Calculated properties

crystal & space group & case & functional & remark & result \\
\hline
the reaction NH3* + F* → NH2* + HF* on Si-terminated PtSi(011) (axes b < a < c) & - & - & RPBE//rev-vdW-DF2 & not checked against measurements & reaction energy for separately adsorbed reactants and products 1.52 eV \\
Sc-doped polar orthorhombic HfO$_{2}$ (Pca2₁) with Sc on 6.25% of cation sites and charge-compensating vacancies on 1.56% of O sites & - & (111) film, +2% biaxial strain, Hf$_{30}$Sc$_{2}$O$_{63}$ SQS cell, single domain, axis 1 = long axis, axis 3 ∥ P (fluorite reference) & r2SCAN & not checked against measurements & stiffness matrix element C44 81 GPa; stiffness matrix element C55 58 GPa; stiffness matrix element C66 104 GPa \\
HCO → CO + H (gas phase) & - & - & CCSD(T)//ωB97X-D3(BJ) & not checked against measurements & BDE at 0 K 0.59 eV \\
diffusion of the pair of substitutional S and a vacancy on Ni sites along the Σ3 (111)[1-10] symmetric tilt grain boundary in CsCl-type NiAl & - & - & RPBE & not checked against measurements & energy change on moving the defect from bulk NiAl to the boundary (negative if energetically favourable) -1.52 eV \\
near-interface Si dangling bond with three Si back-bonds at SiO$_{2}$/Si(001) in model 3 & - & Si side of interface 2, d = 0.9 Å & HISS & one site in one model; the same calculation in HSE06 failed its lab check & Hubbard U of the defect level, U_eff, with q = 0 as the middle charge state 1.30 eV \\
hydroxylated α-cristobalite SiO$_{2}$(101) (single silanols, 4.9 OH/nm²) & - & O atom (in CH3O3S; bonded to S; accepting 2 H bonds from O) of the adsorbed product of the step OH* + MeSO3H → O3SMe* + H2O, coverage 0.61 × 10¹⁴ cm⁻² & r²SCAN ΔSCF on r²SCAN+rVV10 geometries & not checked against measurements; the product may have lower forms & core-level shift (CLS) of O 1s with respect to O bound to S in the free methanesulfonic acid molecule -0.01 eV; initial-state part of the O 1s shift (relative to O bonded to S in gaseous MeSO3H) 0.98 eV; final-state (screening) part of the O 1s shift (relative to O bonded to S in gaseous MeSO3H) -0.99 eV \\
ZnInGaO$_{4}$ (zinc indium gallium oxide) & R3m & B substituting for Zn, ordered structure, charge state +1, phonon-carrier scattering neglected, defect concentration 1×10²⁰ cm⁻³, directionally averaged & HSE06 (partly with r²SCAN force constants) + T-matrix and Boltzmann transport & the same calculation in r2SCAN missed its lab check on dopants that give free carriers; the defect's scattering is probably a little low; the real, disordered material conducts heat much less well & phonon thermal conductivity at 200 K 29.5 W m-1 K-1; phonon thermal conductivity at 400 K 14.0 W m-1 K-1; phonon thermal conductivity at 600 K 9.39 W m-1 K-1 \\
rutile TiO2 & - & (101) film strained 50% of the way to the lattice of IrO2, space group P21/c, the ideal rutile cell's axes, single domain at 0 K and fixed strain & PBEsol & the same calculation in r2SCAN+rVV10 missed its lab check; undoped rutile TiO2 comes out much too soft & effective dielectric constant perpendicular to the film plane over a ±1 MV/cm field range 345; P(1 MV/cm) − P(0) along the film normal 30.43 μC/cm²; capacitive energy density at 1 MV/cm (E ⊥ film plane) 10.69 J/cm³ \\
amorphous ternary oxide containing gallium and zinc in a mole ratio of 1 to 1 & - & O atom (bonded to 3 Ga; 2.71 Å from the defect) at an O vacancy (charge 0; the missing O was bonded to 3 Ga; nearest metals Ga at 1.5 Å, Ga at 1.7 Å, Ga at 2.7 Å, Zn at 3.1 Å and Zn at 3.2 Å) & LAK on r²SCAN geometries & such values missed their lab check; a learned potential made the glass & nuclear quadrupole coupling constant C_Q of ¹⁷O 4.35 MHz \\
surface reaction Si$_{2}$H$_{6}$* → SiH$_{3}$SiH$_{2}$* + H* over Ru(0001) in the presence of 1.9 adsorbed acac groups per nm² & - & 1.59 nm² cell, acac: acetylacetonate & harmonic transition-state theory on r²SCAN+rVV10//rev-vdW-DF2 & the same calculation in rev-vdW-DF2 missed its lab check on clean surfaces' barriers; an adsorbate has partly split; an adsorbed state may be short-lived & log10 of the reverse rate constant in s⁻¹ at 300 °C, per site at unit coverages 11.6 \\
pristine Cu(111) & - & Si atom (in CH3Cl2Si; bonded to C and 2 Cl, and to Cu of the surface) of reacted SiMeCl3 (split into CH3Cl2Si (on Cu) and Cl (on Cu)), coverage 1.14 × 10¹⁴ cm⁻² & r²SCAN ΔSCF on r²SCAN+rVV10 geometries & its lab check passed, but had no case like this; other products may be lower & Si 2p3/2 XPS peak position on a Fermi-referenced binding-energy scale calibrated with one measured line 100.87 eV \\
calcium- and zirconium-codoped wurtzite AlN, with 8.33% and 8.33% of cation sites occupied, respectively & - & (0001)-oriented film at 0% biaxial strain, single Al$_{40}$Ca$_{4}$Zr$_{4}$N$_{48}$ special quasirandom structure, monodomain & r2SCAN & not checked against measurements & stiffness matrix element C11 326 GPa; stiffness matrix element C12 136 GPa; stiffness matrix element C13 115 GPa; stiffness matrix element C33 288 GPa; stiffness matrix element C44 100 GPa \\
HfCl4 adsorbed on fluorinated monoclinic HfO2(-111), with 18.3 F per nm² & - & coverage 0.76 per nm², intact & RPA@PBEsol//r²SCAN+rVV10 & not checked against measurements; partly dissociated, with a bond stretched by over 18%; the surface is metastable, as it has a lower form; a bond of the surface opens & E$_{ad}$ (negative values indicate attraction to the surface) -0.88 eV \\
NH$_{2}$/NH-terminated amorphous Si$_{3}$N$_{4}$ (4.3 NH$_{2}$/nm², 4.3 NH/nm²) & - & reaction N-H* + HfCp(OMe)3 → N-Hf(C5H5)(OMe)2* + MeOH (HfCp(OMe)3 = (cyclopentadienyl)trimethoxohafnium), 1.16 nm² supercell & r²SCAN+rVV10 & one patch of a glass that a learned potential made; the slab has a lower form & d$_{TS}$(H–O) of the bond formed in the reaction 1.11 Å; d$_{TS}$(Hf–N) of the bond formed in the reaction 2.26 Å; N–H separation at the saddle point for the bond that breaks 1.42 Å; Hf–O separation at the saddle point for the bond that breaks 2.33 Å; lower limit of the transition-state imaginary frequency 253 cm^-1; zero-point correction to the TS energy referenced to the separated reactants 0.01 eV \\
amorphous Si$_{42}$C$_{10}$O$_{64}$ cell representing H-free SiOC with 9 at.% C & - & one HCl molecule, most stable location in one simulation box, center-to-nearest-atom distance in undisturbed glass: 3.16 Å, shortest contact: H···O 1.96 Å & r²SCAN+rVV10 & not checked against measurements; the glass is a bond-switching model; for the intact gas, which may also react with the glass & energy of solution from the gas phase (negative if energetically favourable) -0.44 eV; zero-point energy correction to the solution energy 0.05 eV \\
3C-SiC & F-43m & interstitial Ta, charge +3 & PBEsol & from a small supercell, whose images affect the defect strongly; rough, as a distortion around the defect is nearly unstable & spring constant for stretching between tantalum and the closest carbon atom 28.6 eV/Å²; Ta–Si stretching force constant for the 2 nearest Si neighbors 20.4 eV/Å²; k$_{stretch}$(Ta–C) for the 2nd–5th closest C atoms to Ta 6.4 eV/Å²; Ta–Si bond-stretching force constant k (3rd–4th closest Si atoms) 10.3 eV/Å² \\
gaseous CBrI & - & name: bromoiodomethylene & ωB97M-V without VV10//ωB97X-D3(BJ) & not checked against measurements & isotropic static electronic polarizability 10.9 Å3 \\
TiCl4 adsorbed on bare β-Ga2O3(010) & - & coverage 0.73 per nm², intact & HSE06-D3//r²SCAN+rVV10 & not checked against measurements; partly dissociated, with a bond stretched by over 18%; the surface is metastable, as it has a lower form; a bond of the surface opens & E$_{ad}$ (negative values indicate attraction to the surface) -3.58 eV \\
gas-phase reaction LaCp3(NH3) → LaCp3 + NH3 & - & - & a collision-limit estimate on ωB97M(2)//PBE0-D3(BJ) & not checked against measurements & upper limit of log10 k∞ (k∞ in s⁻¹) at 200 °C 8.3; upper limit of log10 k∞ (k∞ in s⁻¹) at 300 °C 9.7; upper limit of log10 k∞ (k∞ in s⁻¹) at 400 °C 10.7 \\
Ti(C$_{2}$O$_{4}$)(OH)$_{3}$(H$_{2}$O)⁻ (aq) & - & distorted octahedral, singlet, ligand bound by 2 carboxyl O; ligand, in any protonation state: oxalate & ωB97M-V/SMD//B3LYP-D4 with no outer waters & - & orbital energy of the HOMO -9.910 eV; orbital energy of the possibly diffuse LUMO 0.524 eV; implicit-solvent free energy of solvation -323.4 kJ mol⁻¹; dipole moment μ about the centre of mass 11.85 D \\
gaseous ZnS⁺ & - & doublet, cation of: zinc monosulfide & ωB97X-D3(BJ) & - & ZPE correction 0.026 eV; harmonic wave number ν̃_harm 418 cm^-1 \\
reaction TaCl$_{5}$* + AlH$_{3}$* → AlH$_{3}$Cl* + TaCl$_{4}$* on the Al-terminated Al$_{3}$Ta(110) surface & - & - & r²SCAN+rVV10//rev-vdW-DF2 & the same calculation in rev-vdW-DF2 missed its lab check & E$_{TS}$ − E$_{IS}$, with the reactants adsorbed separately as the initial state 0.63 eV \\
NO* dissociation to N* and O* on the Si-terminated (112) surface of tetragonal MoSi$_{2}$ & - & - & harmonic transition-state theory on RPBE//rev-vdW-DF2 & the surface itself rearranges & lg(k$_{fwd}$/s⁻¹) at 200 °C 11.8; lg(k$_{fwd}$/s⁻¹) at 300 °C 12.1; lg(k$_{fwd}$/s⁻¹) at 400 °C 12.3; log10 of the reverse rate constant in s⁻¹ at 300 °C, per site at unit coverages -10.0 \\
clean Si(001)-(2×1) surface with Ge as the topmost atomic layer & - & reaction BH3(g) → BH2* + H* (dissociative adsorption) at the two atoms of one dimer (bare Ge and bare Ge), 2.36 nm² surface cell & r²SCAN+rVV10 & this method missed its lab check on barriers & E$_{a}$ (relative to the adsorbed state) 0.12 eV; ΔE$_{TS}$ with reactants at infinite separation as reference -1.39 eV; energy barrier of the reverse step 0.10 eV \\
O adatom on a freestanding InSe monolayer & - & - & dielectric-dependent range-separated hybrid r²SCAN & the defect holds the carrier little better than the perfect sheet does; the same atoms are lower as another defect; such values missed their lab check & charge-state transition level (+2/+1) referenced to the VBM -0.20 eV; charge-state transition level (+2/+1) under the CBM 3.38 eV; Fermi-level position of the +2/+1 charge-state transition, with the vacuum level as zero -7.15 eV; charge-state transition level (+1/0) referenced to the VBM 0.20 eV; charge-state transition level (+1/0) under the CBM 2.98 eV; Fermi-level position of the +1/0 charge-state transition, with the vacuum level as zero -6.75 eV \\
polar orthorhombic ZrO$_{2}$ (space group Pca2_1) with 3.12% of the cations replaced by Gd and 1.56% of the anions replaced by F & - & zero pressure, one Zr$_{31}$GdO$_{63}$F SQS & LDA & not checked against measurements & Hill-averaged bulk modulus 222 GPa; polycrystalline shear modulus in the Hill approximation 107 GPa \\
Ca-doped wurtzite ZnO with Ca on 8.33% of cation sites & - & (0001) film, -2% epitaxial strain, one Zn$_{44}$Ca$_{4}$O$_{48}$ SQS supercell & r²SCAN+rVV10 & - & Zn effective coordination number 4.0; average bond length of Zn 1.959 Å; Ca effective coordination number 4.0; average bond length of Ca 2.183 Å; O effective coordination number 3.9; average bond length of O 1.968 Å \\
Si$_{3}$Ge:Al (P-4m2, [Al] = 7.5×10²⁰ cm⁻³, 2.08% of Si sites) & - & ordered alloy, periodic array of neutral dopants, site beside 2 Si and 2 Ge, at the undoped r2SCAN lattice, site symmetry mm2, no spin-orbit coupling & HSE06 on r²SCAN geometries & this method missed its lab check; another form is close in energy, and other methods may prefer it & theoretical band gap change of the undoped host at the same hole concentration in a jellium background -0.022 eV; conductivity effective mass of the undoped host with an equal hole concentration in jellium 0.343 m₀; unscreened free-carrier plasma energy of the dopant-free host under p-type jellium doping to the same carrier concentration 1.74 eV \\
a-In–Ga–Zn–O with cation ratio In:Ga:Zn = 1:2:1 & - & O atom (neighbours Ga at 1.90 Å (which has 4 O), Zn at 1.99 Å (4 O), In at 2.13 Å (6 O), In at 2.20 Å (6 O)), defect-free, melt-quenched sample 4, broadened by 1 eV, energy scale aligned to the experimental peak of ZnO & r²SCAN with half a core hole & not checked against measurements; a learned potential made the glass & absolute height of the 1st of 2 peaks in the oxygen K-edge absorption spectrum 1.18 Mb; peak absorption cross section at the oxygen K edge (2nd peak out of 2) 1.05 Mb \\
aluminum substituted for hafnium at the head-to-tail 90° domain wall on the (011) plane of Hf$_{0.5}$Zr$_{0.5}$O$_{2}$ (space group Pca2_1) & - & a twin that exchanges b and c, by the operation (a,c,b), cations ordered in planes that alternate along a, charge -1, defect at (0, 0, 0) of the non-polar parent's cell, one defect per 75 Å² of wall & r²SCAN+rVV10 & not checked against measurements; the periodic cell distorts the wall's potential step; uncorrected for its images' field, which can attract the wall & energy difference between the two domains (absolute value) 0.000 eV \\
bare Ru(0001) surface versus a methylated amorphous SiO$_{2}$ surface used to model SiOCH, with 2.8 Si-CH$_{3}$ and 1.4 OH per nm² & - & initial uptake of bis(ethylcyclopentadienyl)ruthenium after the inhibitor 1,3-dimethylimidazol-2-ylidene (100 Pa; a full layer wherever it stays), p$_{precursor}$ = 10 Pa & transition-state theory on rev-vdW-DF2//r²SCAN+rVV10 (no better than guessing on published processes) & this method missed its lab check on sticking probabilities; first steps on ideal surfaces, not a film's selectivity; one patch of a glass that a learned potential made; the limits are for a further step that takes 1 s or no time; the slab may have a lower form; this approach missed its lab check on selectivity; uptake on Ru(0001) is rough; uptake on SiOCH may be too high & lower bound on the orders of magnitude by which uptake is faster on Ru(0001) than on SiOCH at 150 °C -12.5; upper bound for the uptake rate on Ru(0001) relative to that on SiOCH, as log10, at 150 °C -9.6 \\
gas-phase dissociative ionization e⁻ + Nb(NtBu)(OH)2 → Nb(NtBu)(OH)⁺ + OH + 2 e⁻ & - & - & r²SCAN-D4//ωB97X-D3(BJ) & not checked against measurements & reaction threshold energy from thermochemistry at 0 K 11.50 eV \\